{"formula": "β-Sn3N4", "sg": "P63/m", "xc": "PBE+D3(BJ)", "lowest q = 0 optical phonon frequency ν_opt (minus sign if imaginary) [cm⁻¹]": -92.83}